Within rev-vdW-DF2, isomerization of the cyclic adsorbate cyclo[C(CHC)CCCHCH]* to ring-opened CCHCHC(C)CHC* on Ru(0001) is found to have a transition-state C–C bond length for the bond being broken of 1.97 Å, a magnitude of the imaginary frequency at the transition state in the rigid-slab approximation of 235 cm-1, a net Bader charge of the adsorbate at the transition state of -1.20 e and a ZPE correction to the forward barrier of -0.08 eV.